First-principles data

the tetragonal Pd2InGa(110) surface in P4/mmm (slab thickness = 10.9 Å) was studied in PBEsol, where its surface energy per unit area equals 1.0 J/m². Within r2SCAN, the monoclinic Pb2Sn2SeTe3(100) surface in C2/m (slab thickness = 14.5 Å) is found to have a surface energy per unit area of 0.3 J/m².